DFT results

When Mo (Im-3m) (relaxed shear on the (112) plane in the [-1-11] direction at a fixed hydrostatic pressure of −2 GPa, stress and strain measured from equilibrium at that pressure) is calculated with r2SCAN, the minimum eigenvalue of the acoustic tensor at 15.8% shear strain is 30.3 GPa.

We ran r2SCAN on Al (Fm-3m) ([111] compression with full transverse and shear relaxation) (remark: past the first instability in r2SCAN) and found that its ρv² of the softest acoustic phonon as q → 0 (compressive strain ε = 14%) is 2.3 GPa.

When SiO2 (P3121) (α-quartz phase, (0001) biaxial tension with equal in-plane strains, zero out-of-plane normal stress) is calculated with r2SCAN (remark: past the first instability in r2SCAN), the effective elastic constant of the slowest sound wave at a biaxial strain of 34% is 31.0 GPa, the effective elastic constant of the slowest sound wave at a biaxial strain of 36% is 23.6 GPa and the effective elastic constant of the slowest sound wave at a biaxial strain of 38% is 15.6 GPa.

We ran r2SCAN on GaN (P63mc) (hexagonal wurtzite, hydrostatic pressure held at 8 GPa, stretched along [0001], other stresses kept at their hydrostatic values, stress and strain zeroed after pressurization) and found that its stiffness of the softest long-wavelength acoustic mode at a tensile strain of 15% is 49.7 GPa.

When SiC (P63mc) (4H polytype, in tension along [2-1-13], other stresses relaxed) is calculated with r2SCAN, the stiffness of the softest long-wavelength acoustic mode at a tensile strain of 15% is 68.4 GPa.

We ran r2SCAN on Rh (Fm-3m) (pure shear stress on the (111) plane in the [11-2] direction) and found that its minimum eigenvalue of the acoustic tensor at 12.2% shear strain is 28.5 GPa.

When TaN (P-6m2) (WC-type, uniaxial compression along [0001], other stress components relaxed) is calculated with r2SCAN (remark: past the first instability in r2SCAN), the ρv² of the softest acoustic phonon as q → 0 (compressive strain ε = 22%) is -65.3 GPa and the ρv² of the softest acoustic phonon as q → 0 (compressive strain ε = 24%) is -153.8 GPa.

We ran r2SCAN on Ru (Fm-3m) (in tension along [100], other stresses relaxed) (remark: past the first instability in r2SCAN) and found that its stiffness of the softest long-wavelength acoustic mode at a tensile strain of 7.5% is 123.0 GPa, its stiffness of the softest long-wavelength acoustic mode at a tensile strain of 12.5% is 114.0 GPa and its stiffness of the softest long-wavelength acoustic mode at a tensile strain of 20% is 41.7 GPa.

We ran r2SCAN on Ir (Fm-3m) ((100) equi-biaxial tensile straining with free Poisson relaxation perpendicular to the plane) (remark: past the first instability in r2SCAN) and found that its effective elastic constant of the slowest sound wave at a biaxial strain of 8% is 52.4 GPa and its effective elastic constant of the slowest sound wave at a biaxial strain of 10% is -8.7 GPa.